First-principles data

[DFT-r2SCAN] CmCl3(0001) slab in No. 176, 4.1 Å thick film: E_vac − E_VBM = 8.1 eV
[DFT (LDA)] UFe2Si2 in I4/mmm, (100) surface, 7.8 Å film (remark: doubtful: it includes the strain energy of another functional's geometry): E_surf = 2.7 J m-2
[MS-PBEl] Nb6CN5 in No. 187, P incorporated on the N sublattice (site 2 of 3), 1 out of 20 (remark: doubtful: it includes the strain energy of another functional's geometry): energy of substitution = 2.6 eV
[DFT-PBEsol] TaRh3 in No. 166: a = 5.439 Å, unit-cell parameter c = 6.663 Å, ρ = 14.29 g/cm^3, average nearest-neighbour interatomic distance = 2.719 Å, average nearest-neighbor distance around Ta (CN = 12) = 2.720 Å